First-principles data

With PBEsol+DMFT, we obtain for Mn1 Pt5 (space group Cmmm) ((010) plane strained biaxially by -1%) a maximum long-time d-shell magnetic moment in the paramagnetic phase of 3.990 Bohr magnetons and a maximum short-time (τ = 0) d-shell moment of 4.092 Bohr magnetons.
With DFT (PBEsol), we obtain for SbInS3 (space group R3c) a minimum optical phonon frequency ω_min at the Γ point (imaginary modes negative) of 51.31 cm^-1, a mean clamped-ion dielectric constant of 11.75 and a direction-averaged n(0) of 3.428.
Calculations on ordered GeS₀.₂₅Se₀.₅Te₀.₂₅ (space group P4/mmm) with r2SCAN meta-GGA yield a formation energy per atom of -0.1 eV atom⁻¹.
With Stillinger-Weber (force field), we obtain for CdHg5Te6 (space group P3m1) a V/N of 34 Å³/atom.